Simulation summary

LDA predicts that ordered Y3CdAl0.5Ga0.5S7 in No. 143 has a mixing energy relative to Y3CdAlS7 and Y3CdGaS7 in the P63 structure of -0.003 meV/atom.